Calculated properties

Al(Me-amd)(CH3)* → Al(Me-amd)* + CH3* on the Al/Ru-terminated RuAl(110) surface, Me-amd: N,N'-dimethylacetamidinate by optB88-vdW//rev-vdW-DF2 (remark: this method puts whole depositions too far uphill) → reaction energy E_rxn, non-interacting separate adsorbates 0.13 eV
reaction IrCp(CO)2* → Ir(cyclo[CCHCHCHCH])(CO)2* + H* on Ir(100) by rev-vdW-DF2 (remark: this method puts whole depositions too far uphill; an adsorbate's ring lies on the surface, and has nearly left its metal) → reaction energy E_rxn, non-interacting separate adsorbates -0.59 eV
reaction CO* → C* + O* on Si-terminated TaSi2(10-12) precovered with 5.9 O per nm², supercell area of 1.53 nm² by optB88-vdW//rev-vdW-DF2 (remark: not checked against measurements; the surface itself rearranges) → reaction energy E_rxn, non-interacting separate adsorbates -1.68 eV
the reaction AlHF* → AlF* + H* on Al-terminated Ni2Al3(10-11) by r²SCAN+rVV10//rev-vdW-DF2 (remark: this method puts whole depositions too far uphill) → reaction energy E_rxn, non-interacting separate adsorbates -0.17 eV
reaction C2* → 2 C* on Al-terminated D023-ZrAl3(110) by rev-vdW-DF2 (remark: not checked against measurements) → reaction energy E_rxn, non-interacting separate adsorbates 0.29 eV
(0001)-oriented GaN whose top Ga sites are 75% NH2-covered and otherwise NH3-covered, etch step *Ga + *NH2 + HBr(g) → *Ga-Br + NH3(g) (HBr turning NH2 into NH3), 1.05 nm² supercell by r²SCAN+rVV10 (remark: not checked against measurements; the polar slab has an unscreened field) → most favorable ΔEr among the sites examined, with reactants and products both at infinite separation -1.29 eV, reaction energy from the separated reactants to the adsorbed products, before desorption -0.78 eV
amorphous WO3, reaction W-O + NH3 → W-NH2 + H-O of one molecule with one W-O bond, at one 1.94 Å bond picked for a low transition state, with the attacked W bonded to 5 O, and the leaving O to 2 W at an angle of 105° to the bond by PBE0-D3(BJ) on r²SCAN+rVV10 geometries (remark: the same calculation in r2SCAN+rVV10 missed its lab check on reaction energies; a learned potential made the glass; other bonds change too; its cells are open ones, with large voids; the search is unsure in glasses with a metal; counted from a lower form of the glass) → reaction energy relative to the gas-phase molecule and the pristine glass (negative = exothermic) -0.96 eV
reaction Al(CH3CH(CH2)CH3)2* → Al(CH3CH(CH2)CH3)* + CH3CH(CH2)CH3* on Al/Cu-terminated η2-CuAl(001) (axes b < c < a) by r²SCAN+rVV10//rev-vdW-DF2 (remark: this method puts whole depositions too far uphill) → reaction energy E_rxn, non-interacting separate adsorbates -0.04 eV
amorphous Si3N4 with 4.3 F and 4.3 NH per nm², etch step (*N)2(*NH)SiF + HF(g) + NH3(g) → (*N)(*NH)SiF2 + *NH + NH3(g) (HF breaking the Si-N back bond (to *N), with NH3 as the proton's relay), at the Si that starts bonded to F at 1.59, N at 1.69, N at 1.80 and N at 1.84 Å, whose 1.84 Å bond breaks, 1.16 nm² cell by HSE06-D3(BJ)//r²SCAN+rVV10 (remark: not checked against measurements; its edge-sharing tetrahedra may be unusually reactive; one patch of a glass that a learned potential made; one site of one small amorphous model; the surface is metastable, as it has a lower form) → E(separated products) − E(separated reactants) -2.17 eV, reaction energy from separated reactants to adsorbed products -2.66 eV, desorption energy of the gas-phase product 0.49 eV
reaction Ni(CH2CHCH2)(Cp)* + O* → Ni(Cp)* + CH2CHCH2O* on Ni(111) by RPBE//rev-vdW-DF2 (remark: this method puts whole depositions too far uphill) → reaction energy E_rxn, non-interacting separate adsorbates -0.82 eV
loss of one H atom from adsorbed CH3CH(CH3)CH3 to the surface, forming CH3CH(CH2)CH3* and H*, on Al-terminated NiAl(100) by rev-vdW-DF2 (remark: not checked against measurements) → reaction energy E_rxn, non-interacting separate adsorbates -0.56 eV
N2O(ads) → N2(ads) + O(ads) on Rh(111) at an O precoverage of 9.9 nm⁻², supercell area of 1.01 nm² by rev-vdW-DF2 (remark: not checked against measurements; the layer rearranges into a higher form than its reference, and a lower one may exist; the search may have missed a lower arrangement of the layer) → reaction energy E_rxn, non-interacting separate adsorbates -1.22 eV
the reaction SiCl2F* → SiCl2* + F* on Si/Ti-terminated Ti5Si3(0001) by rev-vdW-DF2 (remark: not checked against measurements; the program warned about an electronic state) → reaction energy E_rxn, non-interacting separate adsorbates -1.20 eV
non-crystalline SiO2 bearing 4.1 surface OH groups per nm², reaction O-H* + O-Ti(C5Me5)(OMe)2* → (O)2Ti(C5Me5)(OMe)* + MeOH (later ligand exchange; following O-H* + Ti(C5Me5)(OMe)3 → O-Ti(C5Me5)(OMe)2* + MeOH; the grafted Ti is bonded to one O of the surface), cell area 1.45 nm² by r²SCAN+rVV10 (remark: not checked against measurements; one patch of a glass that a learned potential made) → reaction energy to separated products at the most favourable site found 0.92 eV
Mo(PF3)2(a) → Mo(PF3)(a) + PF3(a) at the Si-terminated Mo5Si3(110) surface by r²SCAN+rVV10//rev-vdW-DF2 (remark: this method puts whole depositions too far uphill; a ligand is bound by another atom than usual) → reaction energy E_rxn, non-interacting separate adsorbates 0.28 eV
decomposition Mo(C6H6)2* → Mo(C6H6)* + C6H6* on MoSi2(110) (tetragonal, Mo/Si-terminated) by r²SCAN+rVV10//rev-vdW-DF2 (remark: this method puts whole depositions too far uphill) → reaction energy E_rxn, non-interacting separate adsorbates -2.00 eV
clean IrO2(110), etch step *OH + *OH → *O + H2O(g) (H2O forming from OH and a neighbouring OH; once the site has reacted with 2 HBr), 1.20 nm² supercell by rev-vdW-DF2//r²SCAN+rVV10 (remark: not checked against measurements; a structure isn't fully relaxed; its electronic state is in doubt; the initial surface may have a lower form) → E_rxn to the isolated products 3.24 eV
the reaction cyclo[CCH2CH2CHCCHCH2CH]* + O* → cyclo[CCHCH2CHCCHCH2CH]* + OH* on Pt(111) by RPBE//rev-vdW-DF2 (remark: not checked against measurements) → reaction energy E_rxn, non-interacting separate adsorbates -0.01 eV
cleavage of AlHCl2* into AlHCl* and Cl* on the Al/Cu-terminated (101) surface of θ-phase CuAl2 by rev-vdW-DF2 (remark: this method puts whole depositions too far uphill) → reaction energy E_rxn, non-interacting separate adsorbates -0.04 eV
H/Ge(100)-(2×1) with H-Ge-Ge-H dimers, etch step (*Ge)GeH3 + *Ge-H → *Ge + *Ge + GeH4(g) (GeH4 leaving, with a neighbour's H; once the site has reacted with 2 H2), cell area 1.28 nm² by HSE06-D3(BJ)//r²SCAN+rVV10 (remark: not checked against measurements; may include the relief of strain in an etched pit) → ΔE to the adsorbed products, before desorption 1.20 eV
a-Hf2Si2O5N2, reaction Hf-N + H2 → Hf-H + H-N of one molecule with one Hf-N bond, one representative site, d(Hf–N) = 2.46 Å, attacked Hf bound to 5 O + 3 N, leaving N to 1 Si + 3 Hf, ∠Hf–N–X = 94°, 94°, 127° by PBE0-D3(BJ) on r²SCAN+rVV10 geometries (remark: the same calculation in r2SCAN+rVV10 missed its lab check on reaction energies; a learned potential made the glass; other bonds change too; the search is unsure in glasses with a metal) → reaction energy relative to the gas-phase molecule and the pristine glass (negative = exothermic) 1.09 eV
*SiHN(C(CH3)(NCH3))(CH3) → *SiN(C(CH3)(NCH3))(CH3) + *H on CoSi2(110) (Co/Si-term.) by r²SCAN+rVV10//rev-vdW-DF2 (remark: not checked against measurements) → reaction energy E_rxn, non-interacting separate adsorbates -0.59 eV
reaction Ta(N(CH3)2)4(NH)* + H* → Ta(N(CH3)2)3(NH)* + HN(CH3)2* on N-terminated ε-TaN(10-11) by optB88-vdW//rev-vdW-DF2 (remark: this method puts whole depositions too far uphill) → reaction energy E_rxn, non-interacting separate adsorbates -1.23 eV
surface reaction CH3NC(CH3)NCH2(ads) + O(ads) → CH3NC(CH3)NCH(ads) + OH(ads) on Cu(111) by optB88-vdW//rev-vdW-DF2 (remark: not checked against measurements) → reaction energy E_rxn, non-interacting separate adsorbates 0.02 eV
porous organosilicate glass (SiCOH) with two methyl groups to three Si (modelled as Si27C18O45H54), reaction Si-O + CH3OH → Si-OCH3 + H-O of one molecule with one Si-O bond, at one 1.62 Å bond picked as typical, with the attacked Si bonded to 3 O and 1 C, and the leaving O to 2 Si at an angle of 150° to the bond by r²SCAN+rVV10 (remark: this method missed its lab check on reaction energies; the glass is a bond-switching model) → reaction energy relative to the gas-phase molecule and the pristine glass (negative = exothermic) 0.10 eV
reaction Al(CH3)* → Al* + CH3* on Al/Ir-terminated IrAl(110) precovered with 9.8 Al per nm², supercell area of 1.02 nm² by optB88-vdW//rev-vdW-DF2 (remark: this method puts whole depositions too far uphill; an adsorbed state may be short-lived; the search may have missed a lower arrangement of the layer) → reaction energy E_rxn, non-interacting separate adsorbates -0.24 eV
the reaction Mo((CH3)3CN)Cl2* → Mo((CH3)3CN)Cl* + Cl* on Mo(110) by optB88-vdW//rev-vdW-DF2 (remark: this method puts whole depositions too far uphill; a bond is so stretched that an adsorbate may be little more than its pieces) → reaction energy E_rxn, non-interacting separate adsorbates -0.73 eV
the reaction HCHO* → HCO* + H* on Ru(0001) precovered with 0.6 cymene per nm², 1.59 nm² cell, cymene: p-cymene by RPBE//rev-vdW-DF2 (remark: not checked against measurements; an adsorbed state may be short-lived) → reaction energy E_rxn, non-interacting separate adsorbates -0.37 eV
TiSi2(131) surface step SiHCl2(ad) → SiHCl(ad) + Cl(ad) (Strukturbericht C54, Si/Ti-terminated, cell edges a < b < c) by r²SCAN+rVV10//rev-vdW-DF2 (remark: not checked against measurements) → reaction energy E_rxn, non-interacting separate adsorbates -1.06 eV
Mo(PF3)2* dissociation to Mo(PF3)* + PF3* on β-Mo2N(001) (Mo/N termination) by RPBE//rev-vdW-DF2 (remark: this method puts whole depositions too far uphill) → reaction energy E_rxn, non-interacting separate adsorbates 0.19 eV
clean AlN(10-10) surface, etch step *AlCl + Cl2(g) → *AlCl-Cl + Cl (on 1 Al), where Cl is shared with Al (Cl2 splitting its Cl-Cl bond; once the site has reacted with 1 Cl2), cell area 0.93 nm² by rev-vdW-DF2//r²SCAN+rVV10 (remark: not checked against measurements; the product is barely a minimum) → product energy relative to the separated reactants -2.68 eV
3C-SiC(001)-2x1, H-covered except at the site, reaction CH3* → CH2* + H* (decomposition of an adsorbed fragment; the group's H moves to a surface Si atom that is bonded to its site) at the two atoms of one dimer (Si-CH3 and bare Si), 1.52 nm² supercell by HSE06-D3(BJ)//r²SCAN+rVV10 (remark: not checked against measurements) → net energy change on reaction, ΔE 0.58 eV